Task: estimate the HSE result for an N-vacancy–2F complex near the interface of an Al2O3 overlayer on GaN(0001) (depth 0.9 Å in the GaN, N-polar (000-1) face against Al2O3, interface 2) (remark: one site in one model; a lower state of another sort isn't counted; includes a wider rearrangement of the stack; its depth differs with its charge; not checked against measurements).
Answer: binding energy relative to 2 free F atoms (positive if bound), Fermi level at the VBM of GaN 7.20 eV

Task: estimate the HISS result for an O vacancy with added 2 F near the interface of amorphous ZrO2 on amorphous Al2O3 (0.1 Å into the amorphous Al2O3 from interface 1) (remark: one site in one model; a nearby site is lower; a lower state of another sort isn't counted; its depth differs with its charge; not checked against measurements).
Answer: energy released on binding 2 free F atoms at constant charge 0 12.74 eV